First-principles data

Crystal; Symmetry; Case; Theory; Result; measured
CsRbNi2Cl6; P-6m2; -; HSEsol; "calculated widest gap in the density of states around EF 3.957 eV; calculated ε(lowest unoccupied) − ε(highest occupied) 3.957 eV; highest spin moment of any atom 1.665 Bohr magnetons"; -
Cs3P2Cl9; P-3m1; -; PBEsol; "calculated widest gap in the density of states around EF 1.951 eV; calculated ε(lowest unoccupied) − ε(highest occupied) 1.951 eV"; -
MgSiN2; P3m1; -; AM05; "calculated widest gap in the density of states around EF 1.614 eV; calculated ε(lowest unoccupied) − ε(highest occupied) 1.614 eV"; MgSiN2 (Pna21): band gap 5.6 eV (X-ray emission and absorption)
W4S4Se3Te; Pm; Cr_W (site 2 of 4), 12.5% Cr doping; HSE06; "calculated widest gap in the density of states around EF 0.925 eV; calculated ε(lowest unoccupied) − ε(highest occupied) 0.925 eV"; -
GaAl2B3N6; Cm; neutral Ga_B (site 1 of 3), 36 atoms per supercell; HSE06@PBE; "calculated widest gap in the density of states around EF 2.615 eV; calculated ε(lowest unoccupied) − ε(highest occupied) 2.615 eV"; -
tetragonal chalcocite (Cu2S); -; P_S, 6.25% P doping; PBEsol; "calculated widest gap in the density of states around EF 0.530 eV; calculated ε(lowest unoccupied) − ε(highest occupied) 0.000 eV"; undoped Cu2S (P21/c): band gap 1.2 eV (indirect)
Ru4Ge3Si; R3; -; HSE06@PBE; "calculated widest gap in the density of states around EF 0.448 eV; calculated ε(lowest unoccupied) − ε(highest occupied) 0.448 eV"; -
MgZn5O6; P3m1; neutral Mg_Zn (site 1 of 5), 36 atoms per supercell; HSE06@PBE; "calculated widest gap in the density of states around EF 2.886 eV; calculated ε(lowest unoccupied) − ε(highest occupied) 2.886 eV"; -